According to r2SCAN+rVV10 shifted to the HSE06 gap, terbium osmium bromide (Tb4OsBr4) (space group C2/c) has a n_b(589 nm) of 3.17, a principal refractive index at 589 nm (axis close to the bc-plane normal) of 3.34 and a n at 589 nm along the indicatrix axis 5° from the crystallographic c axis of 4.18.

According to r2SCAN+rVV10, barium antimonide (BaSb) (space group P-62m) has a m_h (∥ ab) of 1.1 m₀ and a hole mass parallel to the c-axis of 0.46 m₀.